crystal; space group; theory; net spin moment [Bohr magnetons per atom]
Ca2TiRuO6; P4/mmm; PBE; 0.02